Calculated properties

* AlN (aluminum nitride), Zn_Al-Y_Al, charge 0, spin 1/2, about Cs symmetry, nucleus: N with 4 Al at 1.89 to 1.90 Å, 2.99 Å from the atom with the most spin, mean of 2 alike: DD-PBE0 on HSE06 geometries isotropic ¹⁴N hfcc 1.49 MHz, ¹⁴N anisotropic hyperfine constant b (A∥ = a + 2b) 1.23 MHz, ¹⁴N nuclear quadrupole coupling constant -0.15 MHz, Voronoi atomic spin population ρ 0.020 electrons